gold (Au) (space group Im-3m, No. 229), (211) surface by DFT (r2SCAN) → electron work function 5.0 eV [lab value: Au (Fm-3m): work function = 5.2 eV (polycrystal)]
Zr2Mn2FeSi (space group Cmcm) by DFT (r2SCAN) → shear modulus 96 GPa, Young's modulus E 226 GPa
silicon(IV) sulfide (SiS<sub>2</sub>) (space group P2<sub>1</sub>/c, No. 14) by hybrid DFT (HSE06) → theoretical electronic band gap 4.5 eV
Ba3PtZrS6 (space group Cc), K on Ba's site by the study of a defect (r²SCAN, along one configuration coordinate) → room-temperature spectral width of the acceptor emission 0.37 eV, defect Huang-Rhys factor S 14.9